Calculated properties

amorphous InGaZnO$_{4}$ generated with a cooling rate of 270 K/ps, O atom (neighbours Zn at 2.00 Å (which has 4 O), Ga at 2.00 Å (5 O), In at 2.12 Å (6 O), Zn at 2.22 Å (4 O)), defect-free, quenched sample 4, rearranged to a lower form, 1 eV broadening, energy scale calibrated to ZnO's measured peak by r²SCAN with a full core hole (remark: not checked against measurements; a learned potential made the glass) -> oxygen K-edge photoabsorption cross section at peak 1 of 2 1.03 Mb, X-ray absorption cross-section σ at the 2nd of 2 O K-edge peaks 0.90 Mb